We ran r2SCAN+rVV10 on one CO molecule in a-TiSi₂O₆ (at one cell's bottleneck, in a ring of 3 Ti, 4 Si and 7 O atoms, centred 2.13 Å from the nearest atom of the undisturbed glass, closest contact C to O 2.46 Å, at the transition state) (remark: a learned potential made the glass) and found that its molecular Bader charge is -0.02 e, its intramolecular bond length is 1.139 Å, its maximum displacement magnitude among the glass matrix atoms is 0.35 Å and its glass-network distortion energy ΔE_dist is 0.41 eV.
When the band of the Al-O stretch of O bonded to two Al and Hf (mixed with the bend of CH bonded to two C; one mode per cell) at the reacting site after the step O-H* + Hf(MeCp)2Me(OMe) → O-Hf(MeCp)2(OMe)* + CH4 on hydroxylated α-Al₂O₃(0001) surface with 15.3 bridging OH groups per nm² (1.4 nm² cell) is calculated with rev-vdW-DF2 (remark: not checked against measurements; the product may have lower forms), the out-of-plane IR intensity per cell is 44 km/mol.
We ran harmonic transition-state theory on RPBE//rev-vdW-DF2 on the reaction (Cp)* → cyclo[CCHCHCHCH]* + H* on Al/Cu-terminated η2-CuAl(001) (axes b < c < a) and found that its log10 of the forward rate coefficient in s⁻¹ at 200 °C is -0.2, its log10 of the forward rate coefficient in s⁻¹ at 300 °C is 2.1, its log10 of the forward rate coefficient in s⁻¹ at 400 °C is 3.7 and its log10 of the site-normalized backward rate constant in s⁻¹ at unit coverages, 300 °C is 2.8.
When an O atom (bonded to 2 In and 1 Ga; 3.89 Å from the defect) at an O vacancy holding one H (charge -1; as H on metal; the missing O was bonded to 1 In, 2 Ga and 1 Zn; nearest metals Zn at 2.1 Å, In at 2.2 Å, Ga at 2.2 Å, Ga at 2.8 Å and Zn at 3.1 Å) in amorphous In-Ga-Zn oxide (In:Ga:Zn = 1:4:1) is calculated with r2SCAN meta-GGA (remark: not checked against measurements; a learned potential made the glass; it may ionize in a larger cell; metals trap two of the electrons, and in HSE06 such forms are almost never as stable as charge +1; without the cell's charged background, about 0.2 eV higher per unit of positive charge; with the core hole its sign may differ), the initial-state O 1s core-level shift (CLS) from the mean O binding energy in the defect-free film is -0.60 eV and the O 1s BE shift (initial state only, same atom, defective minus pristine) is -0.15 eV.
When the gas-phase protolysis WH2Cp2 + CH3CH2OH → WH(CH3CH2O)Cp2 + H2 is calculated with PBE0-D3(BJ)//ωB97X-D3(BJ) (remark: the same calculation in ωB97M-V missed its lab check on transition metals' reaction enthalpies), the enthalpy change of the reaction at 298 K is 19.4 kJ mol⁻¹.
When an In atom (bonded to 6 O; to 7 O without the defect; 2.34 Å from the defect) at an O vacancy holding one H (charge +1; as H on metal; the missing O was bonded to 1 In and 2 Ga; nearest metals Ga at 1.8 Å, In at 2.3 Å, Zn at 2.8 Å, Zn at 2.8 Å and Zn at 3.1 Å) in amorphous In-Ga-Zn oxide (In:Ga:Zn = 1:2:1) is calculated with r2SCAN meta-GGA (remark: not checked against measurements; a learned potential made the glass; without the cell's charged background, about 0.2 eV higher per unit of positive charge; with the core hole its sign may differ), the initial-state In 1s core-level shift (CLS) from the mean In binding energy in the defect-free film is 0.22 eV and the In 1s BE shift (initial state only, same atom, defective minus pristine) is 0.22 eV.
When a-Rh₆₅Ta₃₅ (melt-quenched) is calculated with GGA-PBEsol (remark: a learned potential made the glass), the smallest distance between two tantalum atoms is 2.69 Å, the min. Ta-to-Rh NN distance is 2.33 Å and the smallest distance between two rhodium atoms is 2.53 Å.
We ran GGA-PBEsol on N at a vacancy of Ru near Ru on Al's site in Al₃Ru₂ (I4/mmm, tetragonal) (replacing one 2a Al atom) (remark: not checked against measurements) and found that its formation energy relative to that of off-center N on Al's site, at the 2a Al site is -0.16 eV.
When the Cr interstitial (Crᵢ) in zinc-blende GeSi (an ordered alloy, charge +1, spin 5/2, about Td symmetry, nucleus: Ge with 4 Si at 2.39 to 2.40 Å, 4.9 Å from the atom with the most spin, mean of 4 alike) is calculated with DD-PBE0 on HSE06 geometries, the ∫(ρ↑ − ρ↓) dV over the atom's Voronoi cell is 0.012 electrons.
When Pt replacing Al (Pt_Al) in AlN (charge 0, spin 3/2, about C3v symmetry, nucleus: Al with 4 N at 1.88 to 1.89 Å, 3.14 Å from the atom with the most spin, mean of 3 alike) is calculated with HSE06 hybrid DFT, the e²qQ/h of ²⁷Al is 2.38 MHz, the asymmetry parameter η is 0.20, the ∫(ρ↑ − ρ↓) dV over the atom's Voronoi cell is 0.008 electrons and the Nd↑ − Nd↓ in the atom's PAW sphere is 0.003 electrons.
When the band of the antisymmetric deformation of CH3 bonded to N (the lower in wavenumber of 2 such; one mode per cell) at the reacting site before the step NMe2* + H* → HNMe2 (earlier: HNMe2 dissociates at a bond to H) on bare Ir(111) (1.0 nm² cell) is calculated with r2SCAN+rVV10 (remark: such values missed their lab check in r2SCAN+rVV10), the harmonic frequency ω is 1383 cm^-1 and the harmonic frequency with H replaced by D is 991 cm^-1.
We ran PBE0-D3(BJ)//ωB97X-D3(BJ) on gaseous Ni(CH3NC(CH2)NCH3)(Me-amd) (Me-amd: N,N'-dimethylacetamidinate) and found that its energy of the quartet relative to the doublet is 13.9 kJ/mol.